When B2 RuV (Pm-3m) (+3% equibiaxial strain in (110)) is calculated with TM, the density of states within about 0.2 eV of the Fermi level is 1.753 states/eV per atom, the mean Fermi velocity is 2.790 10⁵ m/s, the energy relative to the unstrained cell is 29.61 meV/atom and the mean in-plane stress, positive in tension is 10.62 GPa.